First-principles data

RPBE run on diffusion of the pair of substitutional Mn and a vacancy on Al sites in bulk θ-CuAl2 (remark: not checked against measurements) finished: E_mig = 0.76 eV
r²SCAN run on Ta4N3 (I4/mmm), rhenium interstitial migration, ordered-vacancy NaCl-type structure (remark: not checked against measurements; the ideal crystal is unstable in this method) finished: 3D migration barrier = 2.83 eV, formation energy of the highest transition state for Re migration, referenced to bulk Re = 11.09 eV